Simulation summary

Calculations on Ba3Cr2PuO9 (P-3m1) with r2SCAN+U yield a Cr spin moment magnitude (with SOC) of 2.33 Bohr magnetons and a Pu spin moment magnitude (with SOC) of 2.15 Bohr magnetons. Calculations on Fe3NiRh4 (Pmmm) with r²SCAN yield a ρλ product along the least favorable axis of 14.5 ×10⁻¹⁶ Ω m² and a spin polarization of the current of 67 %. With HSE, we obtain for RbKAgSb (P21/m, no. 11) a computed direct gap Eg^dir of 1.82 eV, a computed electronic band gap Eg with SOC included of 1.66 eV and a computed SOC-corrected minimum direct gap of 1.79 eV. With r²SCAN, we obtain for Ta4Pt2C (Fd-3m) an electronic density of states N(EF) with SO coupling of 0.62 per eV per atom and a cohesion energy calculated with SO coupling of 7.52 eV per atom. Calculations on CoInF6 (P-1, no. 2) with r2SCAN+U yield a B/G of 1.03, a vl of 3.84 km s⁻¹, a shear sound velocity of 2.50 km s⁻¹, a Debye velocity of 2.74 km s⁻¹, a Debye characteristic temperature of 346 K and a minimum lattice contribution to the thermal conductivity of 0.89 W m⁻¹ K⁻¹. Calculations on silver metaborate (Cc, no. 9) with r2SCAN shifted to the HSE06 gap yield a real part of the refractive index at 589 nm with the electric field 22° off the a axis of 1.78, a refractive index along the b axis at 589 nm of 1.80 and a n (λ = 589 nm, E at 31° to c) of 1.89. Calculations on FrCuCl2 (Cmcm, no. 63) with r2SCAN+rVV10 yield an energy offset between the first and second valence bands of 0.00 eV. Calculations on LaCu6P2 (P4/mmm) with r²SCAN yield a CIELAB lightness L* of 76, a color coordinate a* of 1, a b* (CIELAB color) of 4 and a chroma C* of 4. Calculations on Y2Cu3AgGe4 (P-4m2) with r²SCAN yield a principal EFG component Vzz at the Y site of 3.34 ×10²¹ V/m², a quadrupole asymmetry parameter for yttrium of 0.03, a principal EFG component Vzz at the Ag site of -1.45 ×10²¹ V/m² and a quadrupole asymmetry parameter for silver of 0.00. With r²SCAN, we obtain for CaPt2GeSi (P4/nmm, no. 129) a shear modulus of 30.1 GPa, a Young's modulus of elasticity of 83.9 GPa, a Poisson ratio (ν) of 0.39, a ρ_calc of 9.77 g/cm3, a bulk modulus of 128 GPa and a universal elastic anisotropy index of 2.5. With r2SCAN shifted to the HSE06 gap, we obtain for Fr2Zr(PO4)2 (P-3m1, no. 164) a photon energy hν at the 1 per micron onset of direct absorption of 6.11 eV, a computed absorption threshold measured from the band-gap energy of 0.21 eV, a photon energy hν at the 10 per micron onset of direct absorption of 6.31 eV, a direct absorption coefficient at 589 nm of 0.00 per μm and a theoretical maximum power conversion efficiency of a 0.5 μm thick solar cell from direct absorption of 0.0 %. Calculations on La3Co2Si3 (P21/m) with r²SCAN yield a stiffness coefficient c44 of 24.3 GPa, a stiffness coefficient c55 of 19.4 GPa, a stiffness coefficient c66 of 45.5 GPa, a stiffness coefficient c15 of 2.5 GPa, a stiffness coefficient c25 of 0.5 GPa and a stiffness coefficient c35 of 3.8 GPa. With r2SCAN+rVV10, we obtain for Rb2Te2Se3 (C2/m, no. 12) a principal EFG component Vzz at the Rb site of -1.84 ×10²¹ V/m², a quadrupole asymmetry parameter for rubidium of 0.97, a magnitude of the Rb quadrupole coupling constant of 5.94 MHz, a highest pure quadrupole resonance frequency of rubidium of 3.40 MHz, a principal EFG component Vzz at the Te site of -39.4 ×10²¹ V/m² and a quadrupole asymmetry parameter for tellurium of 0.83. With r²SCAN, we obtain for NiNb4Se8 (P63/mmc, no. 194) a principal EFG component Vzz at the Ni site of -0.11 ×10²¹ V/m², a quadrupole asymmetry parameter for nickel of 0.00, a magnitude of the Ni quadrupole coupling constant of 0.425 MHz and a highest pure quadrupole resonance frequency of nickel of 0.212 MHz. With r2SCAN shifted to the HSE06 gap, we obtain for NaTlCa2F8 (Pmmm, no. 47) a photon energy hν at the 1 per micron onset of direct absorption of 5.21 eV, a computed absorption threshold measured from the band-gap energy of 0.90 eV, a photon energy hν at the 10 per micron onset of direct absorption of 6.08 eV, a direct absorption coefficient at 589 nm of 0.00 per μm and a theoretical maximum power conversion efficiency of a 0.5 μm thick solar cell from direct absorption of 0.0 %. With r²SCAN, we obtain for La2Pt3Sb (Fmmm, no. 69) an interband contribution to ε2 at 3 eV of 13 and an interband contribution to ε2 at 5 eV of 8.9. With r2SCAN+rVV10 shifted to the HSE06 gap, we obtain for K3PrDy2Te6 (C2/m) an index of refraction at 589 nm for light polarized perpendicular to the ab-plane of 2.59, a refractive index along the b axis at 589 nm of 2.92 and a refractive index at 589 nm for light polarized along a of 2.92. Calculations on SnGe2Te3 (Immm, no. 71) with r2SCAN+rVV10 yield an interband contribution to ε2 at 3 eV of 11 and an interband contribution to ε2 at 5 eV of 1.6. With r²SCAN, we obtain for SmRh4B4 (P42/nmc, no. 137) (remark: metallic, and in good metals electrons carry most of the heat) a B/G of 2.33, a vl of 6.31 km s⁻¹, a shear sound velocity of 3.30 km s⁻¹, a Debye velocity of 3.69 km s⁻¹, a Debye characteristic temperature of 483 K and a minimum lattice contribution to the thermal conductivity of 1.4 W m⁻¹ K⁻¹. Calculations on MnSn3 (P-1, no. 2) with r²SCAN yield a largest local spin moment inside an integration sphere of 3.76 Bohr magnetons. With r²SCAN, we obtain for KCa(CO3)2 (C2/c, no. 15) a net magnetic moment μ of 0.10 μ_B/atom. Calculations on HfZrFe (C2/m, no. 12) with r²SCAN yield an electronic DOS at the Fermi energy of 0.77 per eV per atom. Calculations on Mg2AgSn (P4/mmm, no. 123) with r²SCAN yield a principal EFG component Vzz at the Sn site of -9.67 ×10²¹ V/m² and a quadrupole asymmetry parameter for tin of 0.00. With r²SCAN, we obtain for CuAgAu (P21/m, no. 11) a mean interband ε″ (800–2500 nm) of 29. With r²SCAN, we obtain for CaYCu2Ga4 (Amm2) a ρλ product along the least favorable axis of 26.5 ×10⁻¹⁶ Ω m². With r2SCAN+rVV10 shifted to the HSE06 gap, we obtain for TlLaSe2 (P63/mmc, no. 194) a n(0) of 2.65, a high-frequency dielectric constant of 7.00, an index of refraction at 589 nm of 2.88, a birefringence in the long-wavelength limit of 0.024, a refractive-index anisotropy at 589 nm of 0.031 and a photon energy hν at the 1 per micron onset of direct absorption of 3.08 eV. With r2SCAN shifted to the HSE06 gap, we obtain for Cu2NiO2 (C2/c, no. 15) a n(0) of 2.59, a high-frequency dielectric constant of 6.71, an index of refraction at 589 nm of 3.21, a birefringence in the long-wavelength limit of 0.154, a refractive-index anisotropy at 589 nm of 0.994 and a photon energy hν at the 1 per micron onset of direct absorption of 2.02 eV. Calculations on CaGeSe2 (Pm, no. 6) with r2SCAN+rVV10 yield an enthalpy of formation of -1.25 eV per atom. With r2SCAN+rVV10, we obtain for RbKSb2S4 (C2, no. 5) a Sb 5p PDOS per atom integrated over occupied states of 2.5, a S 3p PDOS per atom integrated over occupied states of 4.8 and a barycentre of the filled part of the S 3p band referenced to the valence band edge Ev of -2.11 eV. Calculations on TiTaCuAu (P4mm) with r²SCAN yield a free-carrier plasma energy without interband screening of 3.36 eV, a minimum unscreened plasma energy over polarizations of 1.73 eV, a lowest plasmon frequency of 15.11 eV, a solar energy absorption of an opaque layer of 45 %, a visible light transmission (VLT) through a 10 nm film of 14 % and a width of the photon-energy range with hyperbolic dispersion of 0.00 eV. Calculations on Cu2Au3 (I4/mmm, no. 139) with r²SCAN yield a free-carrier plasma energy without interband screening of 8.42 eV, a minimum unscreened plasma energy over polarizations of 7.81 eV, a −Re(ε)/Im(ε) at a wavelength of 633 nm of 1.3, a solar energy absorption of an opaque layer of 22 %, a visible light transmission (VLT) through a 10 nm film of 42 % and a width of the photon-energy range with hyperbolic dispersion of 0.00 eV. With r²SCAN, we obtain for NdP5 (P21/m) a bulk modulus of 65 GPa.